Simulation summary

At the DFT (PBEsol) level, indium incorporated on the zinc sublattice (site 3 of 4) in trigonal Cd<sub>4</sub>Zn<sub>4</sub>S<sub>7</sub>Se in P3m1 (1 out of 12) (remark: doubtful: the moment doesn't fit the electron count, so bands are partly filled on this k-mesh) shows a total spin magnetic moment of the cell of 0.786 μB and a maximum local spin moment of 0.168 μB.
According to r²SCAN+SOC, the (1 0 0) perovskite RbCuF<sub>3</sub> surface in I4/mcm (t<sub>film</sub> = 11.8 Å) (remark: doubtful: it includes the strain energy of another functional's geometry) has a surface formation energy of 0.40 J m-2.
According to DFT (r2SCAN), a neutral Zn vacancy (site 1 of 3) in Ca2MgZn4Al3 in P-4m2 (30-atom cell) has an average outward movement of the atoms coordinating the defect site of -0.700 Å and a largest host-atom relaxation distance of 0.701 Å.
At the hybrid DFT (HSE06) level, Y3Si4 in Cmcm shows a ΔE<sub>f</sub> of -0.79 eV/atom.
At the r²SCAN+SOC level, the (0 0 1) monoclinic Hf<sub>2</sub>PtGa<sub>2</sub> surface in C2/m (t<sub>film</sub> = 8.6 Å) shows a WF of 4.03 eV.
At the TM level, the (1 0 0) tetragonal YRh<sub>2</sub>Sn surface in I4/mmm (t<sub>film</sub> = 6.7 Å) shows a WF of 3.72 eV.
At the DFT (r2SCAN) level, a neutral indium-site vacancy (site 2 of 3) in monoclinic In<sub>3</sub>Ga<sub>2</sub>Al<sub>2</sub>Sb<sub>7</sub> in Cm (42-atom simulation cell, with respect to the elemental phases) shows an E<sub>form</sub> of 2.42 eV.
According to DFT (r2SCAN), the (1 0 0) monoclinic Hg<sub>3</sub>Zn<sub>2</sub>Te<sub>5</sub> surface in C2 (t<sub>film</sub> = 20.0 Å) has a calculated energy band gap of 0.97 eV.
According to hybrid DFT (HSE06), tetragonal Ti<sub>5</sub>Rh<sub>4</sub>Pt in P4/mmm (remark: doubtful: it includes the strain energy of another functional's geometry) has a ΔE<sub>f</sub> of -0.91 eV/atom.
According to hybrid DFT (HSE06), the (0 1 0) orthorhombic Sc<sub>5</sub>HfZn<sub>6</sub> surface in Cmmm (t<sub>film</sub> = 7.0 Å) (remark: doubtful: it includes the strain energy of another functional's geometry) has a surface formation energy of 1.46 J m-2.
According to DFT (r2SCAN), indium incorporated on the vanadium sublattice in scheelite-type YVO<sub>4</sub> (1 out of 4) has a unit-cell parameter a of 5.147 Å, a c-axis length of 11.22 Å, an average distance from the impurity site to the 4 nearest atoms of 2.059 Å and a relative change in volume per atom of 4.660 %.
At the DFT (r2SCAN) level, orthorhombic RbNaCdSe<sub>2</sub> in Cccm shows a bulk modulus B<sub>0</sub> of 19 GPa.
At the DFT (PBEsol) level, hafnium incorporated on the yttrium sublattice in orthorhombic YScO<sub>3</sub> in Pnma (1 out of 8) (remark: doubtful: the cell isn't fully relaxed) shows a ΔE<sub>sub</sub> of 2.71 eV.
At the r²SCAN+rVV10 level, rhodium incorporated on the cobalt sublattice in filled skutterudite Co<sub>4</sub>SnSb<sub>12</sub> (1 out of 8) shows a mean density of states in a window of roughly ±0.4 eV centred on E<sub>F</sub> of 0.314 states/eV per atom.
At the hybrid DFT (HSE06) level, the (1 1 0) tetragonal Sr<sub>2</sub>MgZn surface in P4/mmm (t<sub>film</sub> = 8.2 Å) shows a calculated energy band gap of 0.00 eV.
According to hybrid DFT (HSE06), the (100) surface of Ag3PTe4 in Pmn21 (8.7 Å film) has a calculated E<sub>g</sub>^dir of 1.915 eV.
When undoped GeS2 (phase not stated) is measured, the band gap is 3.4 eV. At the HISS level, tantalum incorporated on the germanium sublattice in tetragonal GeS<sub>2</sub> in P4<sub>2</sub>/nmc (1 out of 8) (remark: doubtful) shows a calculated largest gap near E<sub>F</sub> of 0.876 eV, a total spin magnetic moment of the cell of 0.500 μB and a maximum local spin moment of 0.225 μB.
According to LAK, cadmium incorporated on the silver sublattice (site 2 of 4) in tetragonal Ag<sub>9</sub>Ga<sub>2</sub>Sn in P4/mmm (1 out of 18) (remark: doubtful: it includes the strain energy of another functional's geometry) has a ΔE<sub>sub</sub> of -0.08 eV.
At the MS0 level, Sc3SeS2 in C2/m shows a calculated energy band gap of 0.00 eV.
As measured, GeSe2 (amorphous) has an optical gap of 2.24 eV (298 K, approximate). At the HSE06+D3(BJ) level, GeSe2 in C2/m shows a calculated largest gap near E<sub>F</sub> of 1.590 eV and a calculated energy gap between occupied and unoccupied states of 1.590 eV.
According to DFT (r2SCAN), a neutral nickel-site vacancy (site 1 of 2) in tetragonal MnNi<sub>6</sub>Zn in P4/mmm (32-atom supercell) has a mean density of states in a window of roughly ±0.4 eV centred on E<sub>F</sub> of 0.744 states/eV per atom, a spin polarization near the Fermi level of -45.21 %, a total spin magnetic moment of the cell of 26.54 μB and a maximum local spin moment of 3.659 μB.
According to MACE-MPA-0 (machine-learned potential), Sc5Sb4S in Immm has a θ<sub>D</sub> from elastic constants of 324.1 K.
According to DFT (r2SCAN), the (1 1 0) tetragonal CdSn<sub>3</sub>Te<sub>4</sub> surface in P4/mmm (t<sub>film</sub> = 12.4 Å) has a nearest-neighbor distance averaged over all atoms of 2.956 Å, a separation of the film's two opposite outermost atomic planes of 9.577 Å and a shortest interatomic contact of 2.909 Å.
At the DFT (r2SCAN) level, silicon incorporated on the phosphorus sublattice (site 2 of 2) in monoclinic LiTiP<sub>2</sub>O<sub>7</sub> in P2<sub>1</sub> (1 out of 8) shows a total spin magnetic moment of the cell of 3 μB and a maximum local spin moment of 0.691 μB.
According to DFT (PBEsol), Ir substituting for Te in TeO3 in R-3c (1 in 8) has a total spin magnetic moment of the cell of 3 μB and a maximum local spin moment of 1.279 μB.
At the hybrid DFT (HSE06) level, a (010)-oriented slab of Mg<sub>2</sub>BN<sub>2</sub>Br (~10 Å thick, outermost B replaced by Al) shows a calculated E<sub>g</sub>^dir of 2.898 eV.
According to DFT (PBEsol), triclinic Mg<sub>2</sub>CoAs<sub>2</sub>O<sub>8</sub> in P-1 has a ΔE<sub>f</sub> of -1.71 eV/atom.
At the CAM-B3LYP level, zinc incorporated on the silicon sublattice (site 2 of 2) in orthorhombic SiO<sub>2</sub> in Ibam (1 out of 12) shows a calculated energy gap between occupied and unoccupied states of 4.844 eV, a total spin magnetic moment of the cell of 2 μB and a maximum local spin moment of 0.723 μB.
At the DFT (r2SCAN) level, Zr4CuAs in P4/mcc shows an atomic volume of 19.5 Å³/atom.
At the DFT (LDA) level, CdPt2Ga in Fmmm shows a mean density of states in a window of roughly ±0.4 eV centred on E<sub>F</sub> of 0.317 states/eV per atom.
According to rMS-RPBEl, KLi2LuSb2 in P-3m1, trigonal has a calculated E<sub>g</sub>^dir of 1.241 eV.
According to DFT (r2SCAN), the (11-20) surface of ZrCuSn in P63mc (6.6 Å film) has a surface formation energy of 1.54 J m-2.